At the PBE+D3(BJ) level, WReS2Se2 (space group P-6m2) (-1.6% biaxial strain in the (11-20) plane) shows a strain normal to the (11-20) plane of 0.421 %. According to r2SCAN meta-GGA, Mn2Y2BaO7 (space group I4/mmm) has a largest spin moment on one atom of 3.780 μB. According to MACE-MPA-0 (machine-learned potential), IrCo3Si4 (space group R3) has a volume of 11.5 Å³ per atom. At the rev-vdW-DF2 level, ordered MoSTe0.5Se0.5 (space group P3m1) (+0.5% uniaxial deformation along [11-20]) shows a volume of 20.2 Å³ per atom.